First-principles data

* CuPt-ordered In$_{0.5}$Ga$_{0.5}$Sb: LDA (remark: doubtful: it includes the strain energy of another functional's geometry) formation energy from the elements -0.05 eV/atom
* orthorhombic PdPtCd$_4$Zn$_2$ [Pmm2], 1/1 superlattice: PET-MAD-S 1.6 (machine-learned potential) average volume per atom 17.3 Å³/atom
* orthorhombic palladium monosilicide: optB88-vdW D(E) averaged from about 0.4 eV below to about 0.4 eV above E$_F$ 0.273 states/eV per atom
* orthorhombic FeCoPdNi [Pmmm]: PBE D(E) averaged from about 0.4 eV below to about 0.4 eV above E$_F$ 0.760 states/eV per atom, spin polarization near E$_F$ -59.19 %, maximum local spin moment 2.942 μ_B
* GaSe (gallium(II) selenide), 2D sheet: vdW-DF-cx formation energy from the elements -0.54 eV/atom
* monoclinic HfZrCN [Pm], 2/2 superlattice: r2SCAN+rVV10 (remark: doubtful: the k-mesh, or the interpolation on it, may be too coarse) D(E) averaged from about 0.4 eV below to about 0.4 eV above E$_F$ 0.251 states/eV per atom
* MoS2, sheet, two layers, turned 180°, S over S: HSE06 E$_{vac}$ − E$_{CBM}$ 4.01 eV
* tetragonal SrNaInHg [P4/nmm], 1/1 superlattice: PBE formation energy from the elements -0.32 eV/atom
* InGaS2, sheet, two layers, parallel, S over S: LDA (remark: doubtful) ionization energy 6.47 eV
* NbSe$_2$ (niobium diselenide), 2D sheet, double layer, interlayer rotation 180°, Se–Se eclipsed across the interface: PBE+D3(BJ) workfunction 5.54 eV
* InTe (indium monotelluride), 2D sheet, bilayer, 180° twist, Te on top of In: r2SCAN (remark: doubtful: it includes the strain energy of another functional's geometry) binding energy per unit area between the two layers 0.023 J m-2
* trigonal ordered Al$_{0.25}$In$_{0.25}$Ga$_{0.5}$Sb [P3m1], 1/1 superlattice: MACE-MPA-0 (machine-learned potential) elastic stiffness c44 20.85 GPa, ν$_{VRH}$ 0.287, hardness (Vickers, empirical estimate) 3.512 GPa, longitudinal wave velocity of the polycrystalline aggregate 3.909 km s⁻¹, polycrystalline transverse sound velocity 2.136 km s⁻¹, Debye temperature from elastic wave velocities 225.1 K